PbHgSeTe [Cm] was studied in LDA (remark: doubtful: it includes the strain energy of another functional's geometry), where its formation energy per atom equals -0.22 eV/atom. FeNbVO6 [P1] was studied in PBEsol, where its formation energy per atom equals -2.17 eV/atom. Within PBE0, Ga2AlAs3 [Pmm2] is found to have a computed energy band gap of 2.34 eV. Sc$_3$Au$_2$Rh [P4/mmm] was studied in r²SCAN, where its mass per unit volume equals 9.483 g cm⁻³, its mean NN distance equals 2.865 Å, its a-axis length equals 3.304 Å, its unit-cell edge length c equals 10.13 Å and its ⟨d$_{NN}$⟩ (Rh site, 8-fold coordination) equals 2.819 Å. Within r2SCAN+rVV10, Ti$_2$Co$_2$Al [Immm] is found to have a D(E) averaged from about 0.2 eV below to about 0.2 eV above E$_F$ of 0.588 states/eV per atom. Within r2SCAN+rVV10, Sc$_4$SeTe$_5$ [R-3m] is found to have a formation energy per atom of -1.48 eV/atom. Within rev-vdW-DF2, Ir$_3$Si$_2$ [C2/m] is found to have a V/N of 14.3 Å³/atom. MgSnP2 [I-42d] (+2.4% uniaxial strain along [110]) was studied in r²SCAN, where its lowest optical phonon frequency at Γ (imaginary shown as negative) equals 91.80 1/cm, its mean high-frequency relative permittivity equals 8.154 and its orientationally averaged refractive index in the long-wavelength limit equals 2.855. Within SCAN, Ti$_6$RuTe$_2$ [P-62m] is found to have a D(E) averaged from about 0.2 eV below to about 0.2 eV above E$_F$ of 0.921 states/eV per atom. CrB-type yttrium monosilicide (+3% isotropic strain within the (100) plane) was studied in TPSS, where its D(E) averaged from about 0.2 eV below to about 0.2 eV above E$_F$ equals 0.580 states/eV per atom and its mean magnitude of the group velocity on the Fermi surface equals 4.167 10⁵ m/s. TiRh4Al3 [P4/mmm] was studied in N12, where its D(E) averaged from about 0.2 eV below to about 0.2 eV above E$_F$ equals 0.522 states/eV per atom. HfCr2 [Fd-3m] was studied in WC, where its lowest optical phonon frequency at Γ (imaginary shown as negative) equals 164.1 1/cm. Within r²SCAN, TiRhCuAl [F-43m] is found to have a formation energy per atom of -0.68 eV/atom. Within optB88-vdW, B19 MoRh (sheared by +4.5% between the [100] and [001] axes) is found to have a computed energy band gap of 0.00 eV. Measurements on unstrained MoRh (phase not stated) find a band gap of 0 eV (a metal, no gap). Within r²SCAN, Hg2Zn3S2Te3 [R3m] is found to have a mass per unit volume of 6.321 g cm⁻³, a mean NN distance of 2.554 Å, an a-axis length of 4.259 Å, a unit-cell edge length c of 52.40 Å and a ⟨d$_{NN}$⟩ (Hg site, 4-fold coordination) of 2.682 Å. HfTiZnIn [P4mm] (+2.4% biaxial strain in the (001) plane) was studied in PET-OMAD-S (machine-learned potential), where its lowest optical phonon frequency at Γ (imaginary shown as negative) equals 97.38 1/cm. Within optB86b-vdW, gallium iron oxide (FeGaO$_3$) [P6$_3$/mmc] (remark: not the ground state) is found to have a V/N of 10.6 Å³/atom. Mg4Sc4ZnAg [Cmmm] was studied in LDA (remark: doubtful: it includes the strain energy of another functional's geometry), where its formation energy per atom equals -0.12 eV/atom. Nb$_6$Cu$_3$Ag [Amm2] (-0.75% isotropic strain within the (010) plane) was studied in HSE06, where its D(E) averaged from about 0.2 eV below to about 0.2 eV above E$_F$ equals 0.446 states/eV per atom, its strain energy equals 1.697 meV/atom and its mean in-plane normal stress in the tension-positive convention equals -2.380 GPa. PtAl3 [P63/mmc] was studied in LDA, where its D(E) averaged from about 0.2 eV below to about 0.2 eV above E$_F$ equals 0.466 states/eV per atom. Within PBEsol, HgBe$_4$S$_5$ [I-4m2] (remark: doubtful) is found to have a harmonic mean of the directional hole effective masses of 0.610 m_0. Within r²SCAN, Ca$_2$GaSbO$_6$ [I4/m] is found to have a mass per unit volume of 5.318 g cm⁻³, a mean NN distance of 2.060 Å, an a-axis length of 5.397 Å, a unit-cell edge length c of 7.881 Å and a mean nearest-neighbour (NN) distance of calcium for a coordination number of 12 of 2.743 Å. CaCd$_3$O$_4$ [Pmmm] was studied in LDA (remark: doubtful: the gap is so narrow that the bands may be crossed or inverted), where its computed energy band gap equals 0.07 eV. Within LAK, La2CuGaAl6 [P4mm] is found to have a V/N of 20.6 Å³/atom. Within mBEEF, Ta4CoCuAl4 [Amm2] is found to have a total magnetic moment per atom of 0.16 μB per atom. MoCu$_2$Al [P6$_3$/mmc] was studied in PBEsol+SOC, where its D(E) averaged from about 0.2 eV below to about 0.2 eV above E$_F$ equals 0.846 states/eV per atom, its maximum spin magnetic moment on a single atom equals 0.739 Bohr magnetons and its largest orbital moment magnitude on any atom equals 0.028 Bohr magnetons. Within MACE-MPA-0 (machine-learned potential), Sc$_2$Au$_3$In$_2$ [R-3m] (remark: without LO-TO splitting) is found to have a maximum zone-center phonon frequency (no LO-TO splitting) of 183 1/cm. Within r²SCAN, PdSi$_2$ [I4/mcm] is found to have a mass per unit volume of 6.039 g cm⁻³, a mean NN distance of 2.453 Å, an a-axis length of 5.761 Å, a unit-cell edge length c of 5.387 Å and a ⟨d$_{NN}$⟩ (Pd site, 10-fold coordination) of 2.605 Å. Within rMS-RPBEl, face-centered cubic palladium (-1.5% isotropic strain within the (111) plane) is found to have a basal-plane ρλ of 3.874 10⁻¹⁶ Ω m², a ρλ figure of merit for c-axis transport of 5.190 10⁻¹⁶ Ω m², a strain energy of 5.541 meV/atom and a mean in-plane normal stress in the tension-positive convention of -4.373 GPa. In$_3$Al$_2$Sb$_5$ [R3m] was studied in r²SCAN, where its formation energy per atom equals -0.24 eV/atom. Within WC, Sc$_2$PdAu [Fm-3m] is found to have a formation energy per atom of -0.88 eV/atom. Cd5Hg2S6Se [Imm2] (+2% uniaxial strain along [100]) was studied in HSE06, where its distance from selenium to the furthest atom in its first coordination sphere equals 2.657 Å and its mean strain normal to the load axis equals -0.717 %.